DFT results

crystal; space group; case; functional; remark; result; lab value
TaSi3C4; No. 156; -; r2SCAN+rVV10; doubtful: it includes the strain energy of another functional's geometry; ΔEf -0.21 eV atom⁻¹; -
MgZn2Se3; No. 44; +1.5% uniaxial strain along [001]; RPBE; -; "directional harmonic mean hole mass ⟨1/mh*⟩⁻¹ 0.340 m_0; E(ε) − E(0) 0.722 meV/atom; longitudinal stress in uniaxial tension (+) or compression (−) 0.602 GPa"; -
ordered W0.25Mo0.75N; No. 164; +1% biaxial strain in the (0001) plane; DFT-PBE; -; "average DOS within approximately ±0.2 eV of the Fermi level 0.385 states/eV per atom; E(ε) − E(0) 4.338 meV/atom; average in-plane stress (tensile positive) 6.710 GPa"; -
ordered W0.5Mo0.5STe; No. 156; -; PBE+D3(BJ); -; "lattice parameter a 3.312 angstrom; lattice parameter c 25.82 angstrom; volumetric mass density 8.111 g cm⁻³; average nearest-neighbour interatomic distance 2.543 angstrom; shortest bond length from S to its first coordination sphere 2.419 angstrom; maximum first-shell S–neighbour separation r_max 2.440 angstrom"; -
ZrTa3Nb4N8; No. 156; -0.5% biaxial strain in the (0001) plane; DFT-r2SCAN; -; strain along the (0001) plane normal 0.253 %; -
In2GaAl2As5; R3m; -2% biaxial strain in the (11-20) plane; CHGNet 0.3.0 (machine-learned potential); -; "E(ε) − E(0) 2.743 meV/atom; average in-plane stress (tensile positive) -0.890 GPa"; -
SnHfSi2O8; No. 44; -; DFT-r2SCAN; -; volume per atom 10.1 A^3/atom; -
LiSr2Ge3; No. 58; -1% uniaxial strain along [010]; DFT-PBEsol; -; volume per atom 24.4 A^3/atom; -
delafossite copper indium oxide; -; +2.25% biaxial strain in the (11-20) plane, other dimensions held; DFT-PBEsol; -; "E(ε) − E(0) 14.84 meV/atom; average in-plane stress (tensile positive) 7.345 GPa"; -
fcc platinum; -; -; DFT-PBEsol; -; "average DOS within approximately ±0.2 eV of the Fermi level 1.798 states/eV per atom; average electron speed at the Fermi level 4.246 10⁵ m/s; polycrystalline shear modulus in the Voigt-Reuss-Hill approximation 65.55 GPa; modulus of elasticity (Hill average) 182.6 GPa; elastic modulus C11 350.9 GPa; elastic modulus C12 251.2 GPa"; shear modulus 64.2 GPa, Young's modulus 170 GPa (fcc, 293 K), C11 346.7 GPa (fcc, 298 K), C12 250 GPa (single crystal)
Au2InScF6; No. 225; -; PET-MAD-S 1.6 (machine-learned potential); -; min. optical phonon freq. at Γ (imag. as negative) -55.46 1/cm; -
MoCo; No. 123; -; DFT-PBE; without LO-TO splitting; highest optical phonon frequency at Γ 230 1/cm; -